First-principles data

A Ga atom (neighbours O at 1.81, 1.83, 1.85 and 1.92 Å; nearest metal Zn at 2.78 Å; 3.01 Å from the defect) at interstitial H (charge 0; as H on metal; nearest metals Zn at 1.7 Å, Zn at 2.0 Å, Ga at 3.0 Å, Ga at 3.1 Å and Ga at 3.1 Å) in amorphous Ga-Zn mixed oxide with a molar Ga-to-Zn ratio of 1:1 was studied in DFT (r2SCAN) (remark: a learned potential made the glass; this method's Ga and In couplings were 30 to 70% too small in two measured radicals; the isotropic part lacks core polarization; this form is never the stable one in HSE06), where its ⁶⁹Ga Fermi-contact hyperfine constant equals -26.5 MHz, its ⁶⁹Ga hyperfine tensor principal component with the smallest absolute value equals -24.5 MHz, its ⁶⁹Ga hyperfine coupling Ayy (intermediate-magnitude principal value) equals -26.6 MHz and its ⁶⁹Ga hyperfine tensor eigenvalue of greatest magnitude equals -28.3 MHz. Within r2SCAN+rVV10, one Ir atom on a free-standing trigonal-prismatic (1H) MoS2 monolayer missing two adjacent S atoms from its upper face (adsorbed state for incidence from below) (remark: this method missed its lab check) is found to have a z coordinate relative to the sheet's mid-plane of -2.65 angstrom.